At the r2SCAN+rVV10 level, a 5-atom Rh cluster on bare TiN(100) (lowest form found, unreacted with the surface) (remark: this method missed its lab check) shows an Eb = [n E_adatom/slab − E_cluster/slab − (n − 1) E_slab]/n of 0.77 eV, an E_detach (one atom to an isolated adatom) of 1.56 eV, an energy per metal atom referenced to the bulk phase of the metal of 1.25 eV, a binding energy per atom relative to free atoms (positive = bound) of 4.54 eV and an E_frag (3 + 2 atoms, fragments adsorbed) of 1.76 eV.